DFT results

MgBeGeSiN4 (space group Pc); r2SCAN; r2SCAN electronic dielectric constant 4.51
ZnAl<sub>2</sub>SnN<sub>4</sub> (space group Pc); r2SCAN; r2SCAN electronic dielectric constant 5.20